According to PBE+D3(BJ), AuAlSe$_{2}$ (gold aluminum selenide) in Pmn2$_{1}$ has a lattice parameter a of 3.927 Å, a cell parameter along the b axis of 10.82 Å, a c of 4.381 Å, a density of 6.811 g/cm^3, an average distance from each atom to its closest neighbor of 2.451 Å and a mean interlayer spacing ⟨d⟩ of 5.412 Å.